- Br2ClY in C2/m: optB88-vdW energy of formation -2.6 eV/atom
- AlIrO4 in Cmmm: MACE-MPA-0 (machine-learned potential) energy of formation -1.8 eV/atom
- Nb2Co3Ir3 in Fmmm: r²SCAN+rVV10 energy of formation -0.3 eV/atom
- Cs2Hg3S8Sn2 in P-1: DFT-LDA (remark: doubtful: it includes the strain energy of another functional's geometry) energy of formation -0.6 eV/atom
- AgBa2Cu3O4 in C2/m: MACE-MPA-0 (machine-learned potential) energy of formation -1.4 eV/atom
- BaCa3Sr4Cd8 in R3m: HSE energy of formation -0.2 eV/atom
- perovskite CaNbO3: mBEEF (remark: doubtful: it includes the strain energy of another functional's geometry) energy of formation -3.0 eV/atom
- AlAuC2V4 in P-6m2: PET-MAD-S 1.6 (machine-learned potential) energy of formation -0.5 eV/atom
- CaZn3Ga in I4mm: SCAN+rVV10 (remark: doubtful: it includes the strain energy of another functional's geometry) energy of formation -0.4 eV/atom
- CdZn4O5 in I-4: GGA-PBEsol energy of formation -1.4 eV/atom
- Ti2TaMo6 in C2/m: r²SCAN energy of formation -0.1 eV/atom
- SrOs2O6 in P-31m: GGA-PBEsol energy of formation -1.5 eV/atom
- Al4BrClI2Te4 in P1: r²SCAN+rVV10 (remark: doubtful: it includes the strain energy of another functional's geometry) energy of formation -0.9 eV/atom
- CrS2Sb3Se6 in C2/m: r²SCAN+rVV10 energy of formation -0.4 eV/atom
- cobalt metastannate in R-3: r²SCAN energy of formation -1.6 eV/atom
- B6ScV2 in P6/mmm: DFT-LDA (remark: doubtful: it includes the strain energy of another functional's geometry) energy of formation -0.9 eV/atom
- Al2Ga3N3Sb2 in Cm: GGA-PBEsol (remark: doubtful: a reported test of magnetic order or of stability may not show what is said of it) energy of formation -0.3 eV/atom
- MoSi2Ta3 in Fmm2: r²SCAN+SOC (remark: doubtful: it includes the strain energy of another functional's geometry) energy of formation -0.5 eV/atom
- HfZr4N in P-1: PET-OMAD-S (machine-learned potential) energy of formation -0.7 eV/atom
- Ag2MgS2SiTe2 in C2: r²SCAN+D4 (remark: doubtful: it includes the strain energy of another functional's geometry) energy of formation -0.5 eV/atom
- GePt4Sc2Si in Amm2: r²SCAN energy of formation -1.1 eV/atom
- Cd3Hg3Mg2Se2Te6 in P1: GGA-PBEsol (remark: doubtful: it relaxed to a cell whose proportions differ from the given one's by over 8%) energy of formation -0.4 eV/atom
- Cd2GeP4Pb in I-4: r²SCAN energy of formation -0.1 eV/atom
- AgAl3Ni in R3m: MACE-MPA-0 (machine-learned potential) energy of formation -0.1 eV/atom
- Fe5MnNi3Pd in P4mm: GGA-PBEsol (remark: doubtful) energy of formation 0.0 eV/atom
- LaZr8 in I4/mmm: r²SCAN energy of formation 0.1 eV/atom
- Nb3WSe8 in Cm: OFR2 (remark: doubtful: it includes the strain energy of another functional's geometry) energy of formation -0.9 eV/atom
- Ta3Nb5C6Si2 in P3m1: r²SCAN-L (remark: doubtful: it includes the strain energy of another functional's geometry) energy of formation -0.6 eV/atom
- Hg2S3SeTeZn3 in Pm: OFR2 (remark: doubtful: it includes the strain energy of another functional's geometry) energy of formation -0.5 eV/atom
- Re2SSe3 in P-1: r²SCAN+D3(BJ) energy of formation -0.5 eV/atom
- BiO8SbSc2 in Cmmm: MS1 (remark: doubtful: it includes the strain energy of another functional's geometry) energy of formation -2.3 eV/atom
- STe3W2 in Pm: PET-OMAD-S (machine-learned potential) (remark: doubtful: it includes the strain energy of another functional's geometry) energy of formation -0.2 eV/atom